## AgPtTi2 in P4/mmm, tetragonal
LDA (VWN) results
density of states within about 0.2 eV of the Fermi energy: 1.139 states/eV per atom
average Fermi velocity: 3.771 10⁵ m/s

## AgAsSe in P-3m1, trigonal
r2SCAN results
density of states within about 0.2 eV of the Fermi energy: 0.382 states/eV per atom
direction-averaged ω_p: 2.609 eV
ω_p (basal plane): 2.986 eV
c-axis Drude plasma frequency: 1.610 eV
product of resistivity and electron mean free path, averaged over directions: 28.86 10⁻¹⁶ Ω m²
resistivity–mean free path product in the basal plane: 23.00 10⁻¹⁶ Ω m²

## Al4NiRhRu2 in Pmm2, orthorhombic, -2% [100] uniaxial strain
r²SCAN+SOC results
remark: doubtful: the average over energy may be far from the value at the Fermi level itself, and can even change the other way
density of states within about 0.2 eV of the Fermi energy: 0.210 states/eV per atom

## Rh2Ta in Cmmm, orthorhombic, (001) biaxial strain, ε_∥ = +1.6%, ε_⊥ = 0
rVV10 results
density of states within about 0.2 eV of the Fermi energy: 0.495 states/eV per atom

## PdPt3Y2Si2 in P3m1, trigonal
TM results
density of states within about 0.2 eV of the Fermi energy: 0.432 states/eV per atom

## ZnSbAs in P3m1
PBEsol results
density of states within about 0.2 eV of the Fermi energy: 0.378 states/eV per atom
average Fermi velocity: 9.335 10⁵ m/s
shear modulus (VRH average): 32.93 GPa
Hill-averaged Young's modulus: 85.17 GPa
elastic stiffness c11: 114.0 GPa
elastic stiffness c12: 40.15 GPa

## L12 Ni3Mn in Pm-3m, cubic, (001) biaxial strain, ε_∥ = +1.6%, ε_⊥ = 0
r2SCAN results
density of states within about 0.2 eV of the Fermi energy: 0.501 states/eV per atom
average Fermi velocity: 4.607 10⁵ m/s
spin polarization around the Fermi energy: -30.55 %
largest atomic spin magnetic moment: 3.674 Bohr magnetons
E_strain: 7.276 meV per atom
mean in-plane normal stress in the tension-positive convention: 6.174 GPa
experiment: unstrained Ni3Mn (Pm-3m): ordered moment = 3.2 μB (for Mn, ordered alloy)

## Si3C in P3m1, trigonal, at p = 10 GPa
GAM results
density of states within about 0.2 eV of the Fermi energy: 0.221 states/eV per atom
average Fermi velocity: 5.640 10⁵ m/s
direction-averaged ω_p: 3.902 eV
ω_p (basal plane): 4.335 eV
c-axis Drude plasma frequency: 2.843 eV
product of resistivity and electron mean free path, averaged over directions: 20.04 10⁻¹⁶ Ω m²

## MoTiS3Se in Cm, monoclinic, using the TiZrS3Se cell parameters
MN15-L results
density of states within about 0.2 eV of the Fermi energy: 0.286 states/eV per atom
spin polarization around the Fermi energy: 99.56 %
largest atomic spin magnetic moment: 2.070 Bohr magnetons

## Ga5PN2Sb2 in R3m, rhombohedral
r2SCAN results
density of states within about 0.2 eV of the Fermi energy: 0.192 states/eV per atom

## Cu2Ag4Ni in I4/mmm, tetragonal
r2SCAN results
density of states within about 0.2 eV of the Fermi energy: 0.362 states/eV per atom

## ZnNiPtHf in F-43m, cubic, (111) biaxial strain, ε_∥ = +2%, ε_⊥ = 0
WC results
density of states within about 0.2 eV of the Fermi energy: 0.581 states/eV per atom
average Fermi velocity: 5.138 10⁵ m/s

## Sr2Ru2NiIrAs4 in C222, -3.6% biaxial strain in the (010) plane, other dimensions held
r²SCAN+SOC results
density of states within about 0.2 eV of the Fermi energy: 0.438 states/eV per atom
E_strain: 41.01 meV per atom
mean in-plane normal stress in the tension-positive convention: -10.25 GPa

## ReB2 in R-3m, rhombohedral
revTPSS results
density of states within about 0.2 eV of the Fermi energy: 0.285 states/eV per atom

## Ti2InSi in P4/mmm
r2SCAN results
density of states within about 0.2 eV of the Fermi energy: 0.492 states/eV per atom
direction-averaged ω_p: 3.698 eV
ω_p (basal plane): 4.085 eV
c-axis Drude plasma frequency: 2.768 eV
product of resistivity and electron mean free path, averaged over directions: 16.41 10⁻¹⁶ Ω m²
resistivity–mean free path product in the basal plane: 13.55 10⁻¹⁶ Ω m²

## Ti4Si2CN in P-3m1, trigonal
HISS results
density of states within about 0.2 eV of the Fermi energy: 0.266 states/eV per atom

## TaZnN2 in P4/mmm, tetragonal, using the MgTaN2 cell parameters
PBEsol results
density of states within about 0.2 eV of the Fermi energy: 0.200 states/eV per atom
average Fermi velocity: 8.322 10⁵ m/s
direction-averaged ω_p: 6.391 eV
ω_p (basal plane): 6.740 eV
c-axis Drude plasma frequency: 5.629 eV
product of resistivity and electron mean free path, averaged over directions: 10.99 10⁻¹⁶ Ω m²

## Y2TeSe in R3m, +1.5% uniaxial strain along [11-20]
r2SCAN results
density of states within about 0.2 eV of the Fermi energy: 0.176 states/eV per atom
E_strain: 1.583 meV per atom
uniaxial normal stress (compression negative): 1.274 GPa

## TiCoAl2 in P4/mmm
LDA results
density of states within about 0.2 eV of the Fermi energy: 0.762 states/eV per atom
average Fermi velocity: 3.112 10⁵ m/s

## NbW3 in P4/mmm
r2SCAN results
density of states within about 0.2 eV of the Fermi energy: 0.361 states/eV per atom
average Fermi velocity: 8.056 10⁵ m/s

## Ag2Au3 in C2/m, monoclinic, -1.2% biaxial strain parallel to (001)
HSE06 results
density of states within about 0.2 eV of the Fermi energy: 0.217 states/eV per atom
E_strain: 1.741 meV per atom
mean in-plane normal stress in the tension-positive convention: -1.627 GPa

## Sc2AlHg in Fm-3m, on the lattice of Sc2AlIn
LDA results
density of states within about 0.2 eV of the Fermi energy: 0.908 states/eV per atom
average Fermi velocity: 2.474 10⁵ m/s

## Mn2C in I4/mcm, tetragonal
AM05 results
density of states within about 0.2 eV of the Fermi energy: 1.204 states/eV per atom
spin polarization around the Fermi energy: 4.13 %
largest atomic spin magnetic moment: 0.466 Bohr magnetons

## SnNiCu2 in P4/mmm, tetragonal
r2SCAN results
density of states within about 0.2 eV of the Fermi energy: 0.414 states/eV per atom
average Fermi velocity: 7.473 10⁵ m/s
direction-averaged ω_p: 7.205 eV
ω_p (basal plane): 7.568 eV
c-axis Drude plasma frequency: 6.419 eV
product of resistivity and electron mean free path, averaged over directions: 7.747 10⁻¹⁶ Ω m²

## InNiPt2 in P4/mmm, tetragonal
r²SCAN+SOC results
density of states within about 0.2 eV of the Fermi energy: 0.582 states/eV per atom
largest atomic spin magnetic moment: 0.663 Bohr magnetons
maximum absolute m_orb over all atomic sites: 0.026 Bohr magnetons

## PdCd in Pm-3m
r2SCAN results
density of states within about 0.2 eV of the Fermi energy: 0.381 states/eV per atom

## Cu4NiCo in P4/mmm, tetragonal
BLYP results
density of states within about 0.2 eV of the Fermi energy: 0.699 states/eV per atom
spin polarization around the Fermi energy: -35.54 %
largest atomic spin magnetic moment: 1.596 Bohr magnetons

## Ta3Si4 in I4/mmm
optPBE-vdW results
density of states within about 0.2 eV of the Fermi energy: 0.423 states/eV per atom

## GaLiTe2 in I4/mcm, tetragonal
WC results
density of states within about 0.2 eV of the Fermi energy: 0.060 states/eV per atom

## Mo5NbTi2 in C2/m, monoclinic
optB86b-vdW results
density of states within about 0.2 eV of the Fermi energy: 0.984 states/eV per atom

## In2Pd in Fm-3m, cubic
LDA results
density of states within about 0.2 eV of the Fermi energy: 0.364 states/eV per atom
average Fermi velocity: 11.93 10⁵ m/s
shear modulus (VRH average): 28.83 GPa
Hill-averaged Young's modulus: 79.00 GPa
elastic stiffness c11: 136.5 GPa
elastic stiffness c12: 83.86 GPa

## GeNb3C3Sn in Pmm2, orthorhombic
r²SCAN-L results
density of states within about 0.2 eV of the Fermi energy: 0.500 states/eV per atom